Calculated properties

## ScBi3Sb2S9 in P3m1, no. 156
vdW-DF2 results
mean electron effective mass: 0.27 m_e

## aluminum scandium indium nitride (Al3Sc2In2N7) in I4/mmm, no. 139, -1.5% biaxial strain in the (001) plane
r2SCAN results
mean electron effective mass: 0.32 m_e

## MgAs2O6 in P-421m, no. 113
r2SCAN results
mean electron effective mass: 0.26 m_e

## scandium gallium aluminum nitride (ScGa2AlN4) in Pm, no. 6, at 2 GPa
r2SCAN+rVV10 results
mean electron effective mass: 0.29 m_e

## Br3F in Cmc21, no. 36
GLLB-SC results
mean electron effective mass: 1.14 m_e

## Zr2HfS4Se2 in Cm, no. 8
rev-vdW-DF2 results
remark: doubtful
mean electron effective mass: 0.55 m_e

## vanadium selenide (V2Se5) in Pmmn, no. 59
HISS results
mean electron effective mass: 0.45 m_e

## Ga3BP4 in I-42m, at 12 GPa
r2SCAN results
mean electron effective mass: 0.32 m_e

## Au2AsPS8 in P-4, no. 81
PBEsol results
mean electron effective mass: 1.27 m_e

## lead telluride in Cmcm, no. 63
rev-vdW-DF2 results
mean electron effective mass: 0.19 m_e
lab value: PbTe (halite, Fm-3m): electron mass = 0.21 m_e (density-of-states)

## alpha-cristobalite germania in P41212, no. 92, -0.8% uniaxial strain along [110]
LDA results
mean electron effective mass: 0.43 m_e

## lead pyrophosphate in C2/m, no. 12
mTASK results
mean electron effective mass: 0.73 m_e

## Li2TaNbO6 in Imm2
r2SCAN+rVV10 results
mean electron effective mass: 0.57 m_e

## Sn3S5Se in R3, no. 146
r2SCAN+rVV10 results
mean electron effective mass: 0.41 m_e

## C4H6O2 in Fdd2, no. 43
r2SCAN results
mean electron effective mass: 1.59 m_e

## C12H4Cl4S4 in P21/c, no. 14, at 2 GPa
rVV10 results
remark: doubtful
mean electron effective mass: 5.50 m_e

## C4H9N5 in C2/c
optB88-vdW results
remark: doubtful
mean electron effective mass: 5.73 m_e

## SrLa2SnO6 in R-3, on the lattice of CaLa2SnO6
HSE06 results
mean electron effective mass: 0.49 m_e

## CH7N7O4 in Pc, +2.4% biaxial strain in the (001) plane
r2SCAN+D4 results
remark: doubtful
mean electron effective mass: 8.07 m_e

## FeSn2C6P6 in P-31m, no. 162
LDA results
remark: doubtful: the gap is so narrow that the bands may be inverted
mean electron effective mass: 0.29 m_e

## indium gallium sulfide (InGaS3) in P61, no. 169, -2% biaxial strain in the (0001) plane
PBEsol results
mean electron effective mass: 0.20 m_e

## vanadium molybdenum oxide (V2MoO8) in Cmm2, no. 35, +1.5% uniaxial strain along [100]
TASK results
mean electron effective mass: 0.97 m_e

## Ag4Cl2IBr in I-4, no. 82
LDA results
mean electron effective mass: 0.20 m_e

## C4H5N2O3P in P21/c, at 4 GPa
AK13 results
mean electron effective mass: 3.51 m_e